DFT results

amorphous Cu75N25 by DFT (r2SCAN) (remark: a learned potential made the glass) → mass density (ρ) 6.504 g/cm3, average coordination number Z 8.85, bond length (mean) 2.410 angstrom, formation energy E_f 0.337 eV/atom
melt-quenched amorphous 66.3HfO2-30.1SiO2-3.6Al2O3 (mol%) by r2SCAN+rVV10 (remark: a learned potential made the glass) → mass density (ρ) 7.043 g/cm3, Young's modulus 132 GPa, mean number of nearest neighbours around a cation 5.53, bond length (mean) 1.987 angstrom, formation energy E_f -3.45 eV/atom